r2SCAN predicts that a (001)-oriented surface of MgBaC (P4/nmm, tetragonal) has a surface energy of 0.15 J/m².
r2SCAN predicts that a (130)-oriented surface of NiMgGe$_{2}$O$_{6}$ (C2/c, monoclinic) has a surface energy of 1.10 J/m².
r2SCAN predicts that a (111)-oriented surface of Zr$_{11}$Lu$_{12}$PO$_{41}$N (P1, triclinic) has a surface energy of 0.93 J/m².
r2SCAN gives the (110) surface of Sr2AlCrO5 (Ima2) a surface energy of 1.33 J/m².
r2SCAN predicts that the (0001) surface of KLa4P3Te2 (R-3m) has a surface energy of 0.45 J/m².
r²SCAN+rVV10 predicts that a (101)-oriented surface of lithium aluminum telluride (I-42d, tetragonal) has a surface energy of 0.50 J/m².
r2SCAN predicts that the (010) surface of Mn4Fe3Ga2 (P-1) has a surface energy of 1.62 J/m².
r2SCAN gives a (10-18)-oriented surface of TaTi$_{2}$N$_{3}$ (P6$_{3}$/mmc, hexagonal) a surface energy of 2.54 J/m².